Calculated properties

YZnAsO (R-3m), (11-20) slab, 5.9 Å thick film
functional: r2SCAN+D3(BJ)-ATM
electron affinity (EA): 2.94 eV

CrSnO₄ (I-4m2), neutral vacancy on the Sn sublattice, 30-atom supercell, elemental reference states
functional: HSE
remark: doubtful: it includes the strain energy of another functional's geometry
defect formation energy: 7.76 eV